Computed values

Q: What does PBEsol on HSE06 geometries give for the (Li_Ga–Sc_Ga) defect complex in GaN (charge -1, spin 1/2, about C1 symmetry, nucleus: Ga with 4 N at 1.93 to 1.95 Å, 1.94 Å from the atom with the most spin, the higher in isotropic coupling's size of 2 such)?
A: The ⁶⁹Ga nuclear quadrupole coupling eQV_zz/h is 11.3 MHz and the Voronoi atomic spin population ρ is -0.002 electrons.